compound; functional; mixing enthalpy (reference states: Pd and Au, both in space group Fm-3m) [meV/atom]
L10 AuPd; r2SCAN+rVV10; -92.35